Calculations on the yttrium-chlorine pair (Y$_\text{Al}$–Cl$_\text{O}$) in alpha-Al$_{2}$O$_{3}$ (charge 0, spin 1/2, about C1 symmetry, nucleus: Al with 5 O at 1.78 to 2.03 Å and 1 Cl at 2.12 Å, 4.15 Å from the atom with the most spin) with PBEsol on HSE06 geometries (remark: this charge is never the stable one) yield a quadrupole coupling eQVzz/h of ²⁷Al of -5.87 MHz and a net spin on the atom (in its Voronoi cell) of 0.028 electrons.